Computed values

orthorhombic Na2TlW2Mo2O12 [Pmma] by r2SCAN → density 7.12 g/cm³, formation energy ΔEcp relative to the most competing phases 56 meV/atom, cohesive energy of the solid 5.56 eV per atom, DOS at EF 0.21 per eV per atom
hawleyite (CdS) by HSE06 → calculated energy gap 2.11 eV; vs experiment: band gap = 2.5 eV (cubic, direct)
cubic CaIn2O4 [Fd-3m], temperature: 300 by r2SCAN → lattice thermal conductivity along the c axis at room temperature (BTE, r2SCAN) 14.62 W m⁻¹ K⁻¹
ZnS [Pnma] by r2SCAN+D4 → formation energy from the elements -0.86 eV per atom; vs experiment: ZnS (F-43m): formation enthalpy = -205.98 kJ/mol (298 K, more stable of two crystalline forms)
NaCuO [Cmme], (100) surface by r2SCAN → ionisation energy 1.58 eV
tetragonal MgCd4Te5 [I-4m2] by AMSET without the carriers' screening of phonons (r2SCAN's bands fitted to HSE06's, with spin-orbit coupling) → AMSET-calculated hole mobility μh at 600 K 16 cm²/(V s), maximum p-type power factor at 600 K from AMSET 7.6 μW/(cm K²), S (AMSET, p = 10¹⁹ cm⁻³, T = 600 K) 378 μV/K, p-type zT_max at 600 K for an assumed κ_lat 0.36, hole drift mobility along the second-best axis at T = 600 K from AMSET 18 cm²/(V s), hole POP scattering rate at 600 K (undoped crystal) 148.7 per ps
trigonal CaZrTiN3 [P3m1] by r2SCAN+rVV10 → ratio of the second-largest to the largest principal plasma energy 1, total solar absorptance of a smooth, flat surface 60 %, visible light transmittance of a film 10 nm thick 64 %, plasmonic quality factor −ε1/ε2 at 1550 nm 0.05, optical reflectivity at a wavelength of 1550 nm 70 %, reflectance difference between polarizations at 1550 nm 9 points
monoclinic InVO4 [P21/m], temperature: 300 by HSE06 → HSE06 κph(300 K) along the crystallographic c axis from the Peierls–Boltzmann equation 3.96 W m⁻¹ K⁻¹
monoclinic Na3CaNb4O12 [Pm] by r2SCAN+rVV10 → density 4.76 g/cm³, formation energy ΔEcp relative to the most competing phases -10 meV/atom, cohesive energy of the solid 6.24 eV per atom, DOS at EF 0.17 per eV per atom
ZnBe3Te4 [P-43m], temperature: 300 by r2SCAN+rVV10 → lattice thermal conductivity along the c axis at room temperature (BTE, r2SCAN) 26.07 W m⁻¹ K⁻¹
BaZnSnWO6 [R3m] by G0W0 from r2SCAN → calculated minimum direct G0W0 band gap without excitonic effects 4.32 eV
trigonal Ag3Zn5Al3 [P3m1] by r2SCAN → RMS Fermi velocity vF,rms 9.57 10⁵ m/s, ωp (E ∥ a) 5.90 eV, unscreened plasma frequency along b 5.90 eV, intraband plasma frequency for c-axis polarisation 6.56 eV